At the DFT-LDA level, monoclinic Na2ScBiS4 in P2/m, #10 (remark: doubtful) shows a mean electron effective mass of 0.80 m_e.

At the SCAN level, hexagonal Ti2Zn2InGa in P-6m2, #187 (remark: doubtful: it includes the strain energy of another functional's geometry) shows a formation energy of -0.31 eV/atom.